Computed values

Calculations on Hg₈SeTe₇ (space group Pmm2) (-2.4% biaxial strain in the (001) plane) with r²SCAN yield a volume of 34.3 Å³/atom.